| compound | system | theory | remark | mean length of the bonds involved in the stretch [Å] |
|---|---|---|---|---|
| α-cristobalite SiO2(101) with 4.9 single silanols per nm² | band of the Hf-O stretch of O bonded to C and Hf (mixed with the skeletal bend at O bonded to C and Hf; one mode per cell) at the reacting site after the step O-HfCl3* + glycol → O-HfCl2(OCH2CH2OH)* + HCl (earlier: HfCl4 binds at O-H and loses Cl as HCl), 1.6 nm² cell | DFT-PBEsol | another conformer than in r2SCAN+rVV10; the product may have lower forms | 1.988 |